compound  system  functional  remark  result
adsorbed CH₃NCH₂ on Si-terminated CoSi₂(111)  -  detailed balance with unit sticking on rev-vdW-DF2  this method missed its lab check on binding energies  log10(kd/s⁻¹) for desorption at 200 °C 3.1; log10(kd/s⁻¹) for desorption at 300 °C 5.7; log10(kd/s⁻¹) for desorption at 400 °C 7.6
the reaction Ru(acac)2(CO)2* → Ru(CH3C(O)CHC(CH2)O)(acac)(CO)2* + H* on Ru(0001)  acac: acetylacetonate  RPBE//rev-vdW-DF2  this method puts whole depositions too far uphill  reaction energy for separately adsorbed reactants and products -0.78 eV
amorphous InGaZnO₄ with a low mass density of 4.75 g cm⁻³  H atom (neighbours Ga at 1.60 Å (which has 3 O), Zn at 2.05 Å (4 O); nearest O at 2.78 and 2.83 Å) at interstitial H (charge -1; as H on metal; nearest metals Ga at 1.6 Å, Zn at 2.1 Å, Ga at 3.2 Å, Zn at 3.4 Å and In at 3.7 Å)  LAK on r2SCAN geometries  such values missed their lab check, which had only other elements; a learned potential made the glass; usually not the lowest form at this charge  C_Q(²H) 0.068 MHz; quadrupolar asymmetry 0.22
the gas-phase reaction Ge(GeH3)Cl3 → GeCl3 + GeH3  -  a collision-limit estimate on CCSD(T)//PBE0-D3(BJ)  not checked against measurements  common logarithm of an upper bound on the high-pressure-limit rate constant in s⁻¹ at 200 °C -13.3; common logarithm of an upper bound on the high-pressure-limit rate constant in s⁻¹ at 300 °C -7.8; common logarithm of an upper bound on the high-pressure-limit rate constant in s⁻¹ at 400 °C -3.9
amorphous SiO₂ with an OH coverage of 4.1 nm⁻²  etch step (*O)3SiF + HF(g) → (*O)2SiF2 + *OH (HF breaking the Si-O back bond, with a neighbouring group of the surface as the proton's relay), bonded neighbors of one Si in the initial state: F (1.58 Å), O (1.60 Å), O (1.61 Å), O (1.63 Å), lateral cell area 1.45 nm²  r2SCAN+rVV10  one patch of a glass that a learned potential made; one site of one small amorphous model; the reference surface relaxed to a lower form; the surface is metastable, as it has a lower form  r(Si-F) at the TS, bond formed 1.73 Å; O-H distance at the transition state (a bond that the reaction forms, shorter of two) 0.99 Å; O-H distance at the transition state (a bond that the reaction forms, longer of two) 1.31 Å; r(F-H) at the TS, bond broken 1.67 Å; r(O-H) at the TS, bond broken 1.16 Å; r(Si-O) at the TS, bond broken 1.82 Å
*SiBrN(CH₃)₂ → *N(CH₃)₂ + *SiBr on the Si-terminated (112) facet of tetragonal-phase WSi₂  -  rev-vdW-DF2  not checked against measurements  reaction energy for separately adsorbed reactants and products -0.01 eV
reaction of H₂O₂ with Si(OH)₃–OSi(OH)₃ (model compound for SiO₂) in water that cleaves the Si–O linkage but not the reagent's O–O bond  microsolvated by 3 extra waters, 1 mol/L etchant, associative route  LC-ωPBE-D3(BJ)/SMD//B3LYP-D4  this method missed its lab check  ΔG‡(25 °C, largest rise from reactants or any earlier minimum) 80.9 kJ/mol; log10 of the Eyring rate constant per bond (s⁻¹) at 25 °C and 1 M etchant -1.4
beta-Si₃N₄  Sb-for-N substitution (SbN), 3-fold Si-coordinated N site, mean distance 1.74 Å, total magnetic moment 1 μB for q = +1 and 0 μB for q = 0  DD-r2SCAN  it has rearranged away from the named sites; one charge is never the lowest (negative U)  (+/0) charge transition level above the VBM 2.33 eV; (+/0) charge transition level below the CBM 4.62 eV
NH2 adsorbed on aminated monoclinic HfO2(001), with 3.8 bridging NH2 and 3.8 bridging OH per nm²  0.95 intact molecules per nm²  ωB97M-V//r2SCAN+rVV10  not checked against measurements; the surface is metastable, as it has a lower form  adsorption energy, defined as E(adsorbate/surface) − E(surface) − E(free adsorbate) -0.85 eV
clean Cu(111)  surface Cu atom (bonded to 9 Cu, and to Cl of the adsorbate; level with the adsorbate-free surface's top heavy atom; one of 6 alike) beside reacted SO2Cl2 (split into O2S (on Cu) and 2 × Cl (on Cu)), surface coverage 1.14 nm⁻²  PBEsol ΔSCF on r2SCAN+rVV10 geometries  its lab check passed, but had no case like this; other products may be lower  Cu 2p3/2 core-level binding energy (CLBE, Fermi-level reference, aligned to one measured peak) 932.58 eV; binding energy offset of the copper 2p3/2 photoemission peak from the substrate's own peak -0.23 eV
hydrolytic cleavage of the Ge-Ge bond of Ge(GeH₃)F₂-GeH₃ in liquid water (cluster model for Ge)  alt. to lowest path found, associative mechanism, pure H₂O, 3 additional explicit H₂O  ωB97M-V/C-PCM//B3LYP-D4  this method missed its lab check; ωB97M-V's barriers for Ge and SiGe are far above those from measured etch rates  ΔG‡(25 °C, largest rise from reactants or any earlier minimum) 162.0 kJ/mol
P at the Σ3 (111)[1-10] symmetric tilt grain boundary (coherent twin) in fcc Rh  substituting for Rh, 1.33 solute atoms per nm²  PBEsol + Landauer transport  the same calculation in r2SCAN missed its lab check on pure metals' clean boundaries; may not be converged  change in specific resistance relative to the clean grain boundary 0.0825 fΩ m²; Sharvin-corrected specific resistance 0.160 fΩ m²; mean reflection coefficient for electrons 26.1 %; Landauer conductance divided by cross-sectional area 1.627 ×10¹⁵ S/m²